NaInO2 (P6_3/mmc, No. 194)
functional: DFT-r2SCAN
density: 5.626 g/cm³
mean distance to the nearest neighbour: 2.266 Å
lattice constant a: 3.230 Å
lattice constant c: 11.09 Å
mean distance from the In site to its 6 nearest neighbours: 2.202 Å

Ti5Cd (P2/m, No. 10)
functional: DFT-HSE06
calculated band gap: 0.00 eV

BaIr2Ru (R3m), on the lattice of BaIr2Ni
functional: WC
density of states within about 0.2 eV of the Fermi level: 1.224 states/eV per atom
mean Fermi velocity: 2.507 10⁵ m/s

RbKBaSrBr6 (R3), on the lattice of RbKBaSrI6
functional: HSE06+BSE
binding energy of the lowest direct exciton: 1.102 eV
energy of the lowest bright exciton: 4.108 eV
refractive index at 589 nm with excitons: 1.774

Mg2CuGaSe4 (I-42m, No. 121)
functional: PET-OMAD-S (machine-learned potential)
remark: without LO-TO splitting
highest zone-center phonon frequency: 298 cm-1

Sr2RuAlO6 (Fm-3m, No. 225), +1.5% equibiaxial strain in (001)
functional: DFT-HSE06
remark: not the ground state; without LO-TO splitting
highest zone-center phonon frequency: 825 cm-1

SrCaSi (P4_2/mmc, No. 131)
functional: DFT-HSE06
calculated band gap: 0.62 eV

Zr3Co6AlIn2 (Immm, No. 71)
functional: DFT-HSE06
remark: doubtful
energy of mixing from ZrCo2Al and ZrCo2In in the Fm-3m structure: 0.320 meV/atom

NaMgP (P4/nmm)
functional: DFT-r2SCAN
volume: 21.1 Å³/atom

CaAl2O4 (P21/m), -1.6% biaxial strain in the (001) plane
functional: DFT-HSE06
calculated smallest direct gap: 6.906 eV
energy relative to the unstrained cell: 7.012 meV/atom
mean in-plane stress, positive in tension: -6.977 GPa

Sc2Co3Ga (R-3m), +0.5% uniaxial strain along [1-100]
functional: PET-OMat-S (machine-learned potential)
energy relative to the unstrained cell: 0.141 meV/atom
uniaxial stress, positive in tension: 0.655 GPa

Li2CdSnBr6 (R3, No. 146), +0.75% equibiaxial strain in (10-10)
functional: MACE-MPA-0 (machine-learned potential)
lowest optical phonon at the zone centre (negative if imaginary): 41.10 cm⁻¹

GeH3Cl (Cmc2_1, No. 36)
functional: PET-OMat-S+D3(BJ) (machine-learned potential)
lowest optical phonon at the zone centre (negative if imaginary): 48.98 cm⁻¹

Ti2Pt2Ni2InAl (P-4m2), +1% uniaxial strain along [001]
functional: DFT-PBEsol
density of states within about 0.2 eV of the Fermi level: 0.816 states/eV per atom
energy relative to the unstrained cell: 0.252 meV/atom
uniaxial stress, positive in tension: 0.487 GPa

hcp Zn, relaxed from Cmcm
functional: DFT-PBEsol
density of states within about 0.2 eV of the Fermi level: 0.180 states/eV per atom
mean Fermi velocity: 14.67 10⁵ m/s
Drude plasma energy (mean over directions): 9.251 eV
Drude plasma energy (in the basal plane): 8.541 eV
Drude plasma energy (along c): 10.53 eV
resistivity times mean free path, ρλ (mean over directions): 9.084 10⁻¹⁶ Ω m²
experiment: plasma energy 10.01 eV, plasma energy 10 eV

Ag2SiTe3 (Imm2, No. 44)
functional: PET-OMat-S (machine-learned potential)
formation energy: -0.07 eV/atom

Nb2ReZn (P4/mmm, No. 123)
functional: DFT-HSE06
density of states within about 0.2 eV of the Fermi level: 0.536 states/eV per atom
mean Fermi velocity: 4.311 10⁵ m/s
shear modulus (Hill average): 74.77 GPa
Young's modulus (Hill average): 199.2 GPa
elastic constant C11: 325.8 GPa
elastic constant C12: 149.6 GPa

RbBaSrO6Cl (R3m, No. 160)
functional: DFT-PBEsol
remark: doubtful
hole mass (harmonic mean over directions): 2.586 m_e

TaTe2 (R3m, No. 160)
functional: DFT-r2SCAN
density of states within about 0.2 eV of the Fermi level: 0.849 states/eV per atom
mean Fermi velocity: 2.766 10⁵ m/s

LaYCuZn (F-43m, No. 216)
functional: DFT-PBEsol
lowest optical phonon at the zone centre (negative if imaginary): 70.83 cm⁻¹

Nb2AlMo (P4/mmm, No. 123)
functional: mBEEF
density of states within about 0.2 eV of the Fermi level: 0.723 states/eV per atom
mean Fermi velocity: 3.471 10⁵ m/s

LiNbOsPb (F-43m, No. 216)
functional: DFT-r2SCAN
density: 12.50 g/cm³
mean distance to the nearest neighbour: 2.778 Å
lattice constant a: 6.416 Å
mean distance from the Pb site to its 8 nearest neighbours: 2.778 Å

AuNiSb (F-43m, No. 216)
functional: MS2
calculated band gap: 0.00 eV

SrMg2CuGa (I4mm, No. 107), lattice fixed to that of SrMg2AuGa
functional: DFT (LDA)
calculated band gap: 0.00 eV

NiAs-type IrSn (P6_3/mmc, No. 194), at 3 GPa
functional: optB86b-vdW
density of states within about 0.2 eV of the Fermi level: 0.381 states/eV per atom
mean Fermi velocity: 7.947 10⁵ m/s

TaPd2Ni (P4/mmm, No. 123), -2.4% equibiaxial strain in (001)
functional: DFT-PBEsol
lowest optical phonon at the zone centre (negative if imaginary): 112.9 cm⁻¹

A15 Mo3Al (Pm-3n, No. 223)
functional: TM
formation energy: -0.24 eV/atom

GeC (R-3m, No. 166), (0001) biaxial strain, ε∥ = -1.5%, ε⊥ = 0
functional: SCAN+rVV10
calculated band gap: 0.54 eV

Hf2PtS4Se2 (P3m1, No. 156)
functional: vdW-DF3-opt1
calculated band gap: 0.31 eV

BTe (P-3m1)
functional: r2SCAN+D3(BJ)
density: 5.460 g/cm³
mean distance to the nearest neighbour: 1.988 Å
lattice constant a: 3.568 Å
mean distance from the Te site to its 3 nearest neighbours: 2.300 Å

CaIn2Ge2 (P-3m1, No. 164)
functional: DFT-PBEsol
lowest optical phonon at the zone centre (negative if imaginary): 57.90 cm⁻¹
resistivity from phonons at 300 K (in the basal plane): 32.64 μΩ cm
resistivity from phonons at 300 K (along c): 71.94 μΩ cm
electron-phonon coupling constant λ: 0.231
electrons' mean free path at 300 K: 14.44 nm

SrCuP (F-43m, No. 216)
functional: DFT-r2SCAN
volume: 23.3 Å³/atom